Calculated properties

At the level of a mean-field microkinetic model on RPBE//rev-vdW-DF2 (worse than guessing on published processes), thermal ALD of Ru on Ru(10-11) from Ru(C2H5)Cp(CO)2, then H2O (doses: 10 Pa for 2 s then 100 Pa for 10 s, with 5 s purges) (remark: this model missed its lab check; the model has no sink for the precursor's carbon, so any that stays limits growth) shows a lowest deposition temperature within the ALD window, scanned from 50 to 400 °C of 350 °C.